DFT results

[PBEsol+D3] Ag3FSe in R3, #146 (remark: doubtful: it relaxed to a cell whose proportions differ from the given one's by over 8%): ΔH_f = -0.4 eV atom⁻¹
[LDA] Ba2MgAs2 in Cmc21: ΔH_f = -1.2 eV atom⁻¹
[HSE06] Zr2TaC2 (zirconium tantalum carbide) in C2/c, #15: ΔH_f = -0.9 eV atom⁻¹
[PBEsol] Y-Pt-Al-Sn compound Y3PtAl3Sn2 in P-62m, #189: ΔH_f = -0.8 eV atom⁻¹
[HSE06] Ti-V-Cr compound TiVCr4 in F-43m, #216: ΔH_f = 0.7 eV atom⁻¹
[PBEsol] AgCuGa2Te3S in Cm: ΔH_f = -0.3 eV atom⁻¹
[LDA] Ti-Cu-Al compound Ti3CuAl2 in P4/mmm, #123: ΔH_f = -0.3 eV atom⁻¹
[vdW-DF2] Mg2HgZnTe3S in Cm: ΔH_f = -0.7 eV atom⁻¹